| Formula | Space group | System | Method | Remark | Result |
|---|---|---|---|---|---|
| hexagonal Ti2AlN | P63/mmc, No. 194 | - | LDA | - | N(E) within ~0.4 eV of E_F 0.448 states/eV per atom |
| SnSi3C | R3m | neutral Si vacancy (site 6 of 6), 40-atom cell | r2SCAN+SOC | - | N(E) within ~0.4 eV of E_F 0.135 states/eV per atom |
| ZrNi3Ge2Si2 | Pm | - | LDA | - | N(E) within ~0.4 eV of E_F 0.431 states/eV per atom |
| trigonal InAl5N5P | P3m1, No. 156 | neutral point defect O(i), calculated in a cell of 48 atoms | PBEsol | - | N(E) within ~0.4 eV of E_F 0.065 states/eV per atom |
| monoclinic ordered NbAs0.25P0.75 | Cm, No. 8 | neutral point defect V(Nb) (site 1 of 8), calculated in a cell of 32 atoms | HSE03 | - | N(E) within ~0.4 eV of E_F 0.367 states/eV per atom |
| cubic RhPtGe | F-43m, No. 216 | neutral point defect V(Pt), calculated in a cell of 24 atoms | PBEsol | - | N(E) within ~0.4 eV of E_F 0.404 states/eV per atom |
| Pd7Cu | Fm-3m | Zn substituting for Cu, 1 in 4 | MS-B86bl | doubtful | N(E) within ~0.4 eV of E_F 1.284 states/eV per atom |
| orthorhombic Hf4SiN2 | Cmcm, No. 63 | point defect Al(Si), sublattice concentration 1/4 | rev-vdW-DF2 | - | N(E) within ~0.4 eV of E_F 0.378 states/eV per atom |
| Y5Sb3 | P63/mcm | Lu substituting for Y (15-fold site), 1 in 20 | r2SCAN | - | N(E) within ~0.4 eV of E_F 0.714 states/eV per atom |
| alpha-Ti3C2Si | - | - | HSE06 | - | N(E) within ~0.4 eV of E_F 0.253 states/eV per atom |
| orthorhombic Y5Rh2Pd | Fmmm, No. 69 | - | HSE06 | - | N(E) within ~0.4 eV of E_F 0.680 states/eV per atom |
| B20 PtAl | - | point defect Ru(Pt), sublattice concentration 1/16 | HISS | - | N(E) within ~0.4 eV of E_F 0.261 states/eV per atom |
| trigonal NbW3S7Te | P3m1, No. 156 | point defect N(S) (site 4 of 7), sublattice concentration 1/21 | r2SCAN+D3(BJ) | - | N(E) within ~0.4 eV of E_F 0.308 states/eV per atom |
| trigonal ordered Hf2.5Zr0.5C2N | P3m1, No. 156 | point defect Cl(C) (site 1 of 4), sublattice concentration 1/16 | HISS | - | N(E) within ~0.4 eV of E_F 0.147 states/eV per atom |
| Ni5AgIn9 | P31m | Cd substituting for In (next to 1 Ag, 6 In and 4 Ni), 11.1% Cd | HSE06 | - | N(E) within ~0.4 eV of E_F 0.262 states/eV per atom |
| cubic NbFe2 | Fd-3m, No. 227 | point defect Mo(Fe), sublattice concentration 1/16 | HSE06 | - | N(E) within ~0.4 eV of E_F 0.600 states/eV per atom; spin polarisation near the Fermi level 40.53 %; total spin moment m_s of the cell 37.12 μ_B; maximum local spin moment 2.903 μ_B |
| hexagonal TiPdGe | P-6m2, No. 187 | - | LDA | - | N(E) within ~0.4 eV of E_F 0.659 states/eV per atom |
| tetragonal Nb5Mo4Cu | P4/mmm, No. 123 | neutral point defect V(Mo) (8-fold site), calculated in a cell of 40 atoms | PBEsol | - | N(E) within ~0.4 eV of E_F 0.836 states/eV per atom |
| monoclinic Ru2Zn11In | C2, No. 5 | far configuration | HSE06 | - | N(E) within ~0.4 eV of E_F 0.299 states/eV per atom |
| orthorhombic Ba2Au5Ag5 | Pmmm, No. 47 | point defect Ca(Ba) (next to 12 Ag and 6 Au), sublattice concentration 1/4 | HSE06 | - | N(E) within ~0.4 eV of E_F 0.324 states/eV per atom |
| tetragonal BaZn2Si2 | I4/mmm, No. 139 | neutral point defect O(i), calculated in a cell of 25 atoms | r2SCAN-L | - | N(E) within ~0.4 eV of E_F 0.225 states/eV per atom |
| moncheite (PtTe2) | - | point defect Nb(Pt), 5.56% Nb substitution | PBEsol | - | N(E) within ~0.4 eV of E_F 0.428 states/eV per atom |
| IrPdCuGa | F-43m | neutral Cu-on-Ga antisite, 32-atom cell | HISS | - | N(E) within ~0.4 eV of E_F 0.321 states/eV per atom |
| tetragonal SrAgGa6 | P4/mmm, No. 123 | - | HSE12s | - | N(E) within ~0.4 eV of E_F 0.243 states/eV per atom |
| MgSn4Se5 | C2/m | I substituting for Se (site 2 of 3), 1 in 15 | HSE06 | - | N(E) within ~0.4 eV of E_F 0.133 states/eV per atom |
| Ti2Nb4Co7 | R3m | Hf substituting for Ti (15-fold site), 1 in 8 | r2SCAN+rVV10 | - | N(E) within ~0.4 eV of E_F 1.061 states/eV per atom; spin polarisation near the Fermi level -5.26 %; total spin moment m_s of the cell 36.47 μ_B; maximum local spin moment 1.833 μ_B |
| orthorhombic NbWTi2O8 | Cmm2, No. 35 | neutral point defect H(i), calculated in a cell of 24 atoms | SG4 | - | N(E) within ~0.4 eV of E_F 0.462 states/eV per atom |
| trigonal Ca3AuAl3Ge2 | P31m, No. 157 | point defect Pb(Al), sublattice concentration 1/9 | PBEsol | - | N(E) within ~0.4 eV of E_F 0.251 states/eV per atom |
| monoclinic Hf2Te | C2/m, No. 12 | - | HSE06 | - | N(E) within ~0.4 eV of E_F 0.503 states/eV per atom |
| monoclinic MgLaCu2Si2 | C2/m, No. 12 | neutral point defect V(La), calculated in a cell of 24 atoms | HISS | - | N(E) within ~0.4 eV of E_F 0.286 states/eV per atom |
| gamma TiAl | - | point defect Ag(Al), sublattice concentration 1/16 | PBEsol | - | N(E) within ~0.4 eV of E_F 0.906 states/eV per atom |
| Y2Ni3ZnGe4 | P-4m2 | - | r2SCAN | - | N(E) within ~0.4 eV of E_F 0.378 states/eV per atom |